- Si4Y5 in P21/c: r2SCAN heat of formation -0.84 eV atom⁻¹
- RhSbZn in R-3m: r²SCAN+rVV10 heat of formation -0.40 eV atom⁻¹
- alpha-cristobalite GeO2 in P41212: HSE06 heat of formation -1.68 eV atom⁻¹ [experimental value: GeO2 (phase not stated): formation enthalpy = -580 kJ/mol, or -2.004 eV/atom (298 K)]
- O6Rh3Sr in Pnma: r2SCAN heat of formation -1.42 eV atom⁻¹
- In2O40Sn19Sr19 in C2: HSE06+D3 heat of formation -2.01 eV atom⁻¹
- CsSc3S5 in P21/m: r²SCAN+rVV10 heat of formation -2.17 eV atom⁻¹
- Al2O13V4 in C2/m: r2SCAN heat of formation -2.69 eV atom⁻¹
- CuF47Sb16 in P1, no spin: optB86b-vdW heat of formation -2.31 eV atom⁻¹
- Ti2GeSi3 in C2221: r2SCAN heat of formation -0.47 eV atom⁻¹
- Al16Cu16O41Si4 in Cm: r²SCAN+U+rVV10 heat of formation -2.43 eV atom⁻¹
- Ag in C2/m: r²SCAN+rVV10 heat of formation 0.07 eV atom⁻¹
- B-phase O2V: r2SCAN heat of formation -2.64 eV atom⁻¹ [experimental value: O2V (P21/c): formation enthalpy = -172 kcal/mol (298 K)]
- As4CdGa2Si in I-42m: r2SCAN heat of formation -0.32 eV atom⁻¹
- LuAu7Sc6O14 in P63/m: r2SCAN heat of formation -2.43 eV atom⁻¹
- La2O3 in C2/m: r2SCAN heat of formation -3.59 eV atom⁻¹ [experimental value: La2O3 (A-type (hexagonal), P-3m1): formation enthalpy = -1793 kJ/mol, or -3.717 eV/atom (298.15 K, combustion calorimetry)]
- BiHf2 in I4/mmm: r2SCAN heat of formation -0.17 eV atom⁻¹